Calculated properties

Tl2TeBr2Cl4 in I4/m
functional: r2SCAN+rVV10
electron density of states mass: 2.2 m_e
effective density of conduction states at 300 K: 8.4e+19 per cm³
distance to the next conduction band: 0.53 eV
hole mass: 2.0 m_e
hole density of states mass: 2.1 m_e
effective density of valence states at 300 K: 7.8e+19 per cm³